First-principles data

HSE06+D3 gives YAlCl6 (space group C2) a shortest bond length from Cl to its first coordination sphere of 2.323 Å and a maximum first-shell Cl–neighbour separation r_max of 2.640 Å.
HSE06+D3 predicts that p-chloranil (C₆Cl₄O₂) has a shortest bond length from Cl to its first coordination sphere of 1.683 Å and a maximum first-shell Cl–neighbour separation r_max of 1.685 Å.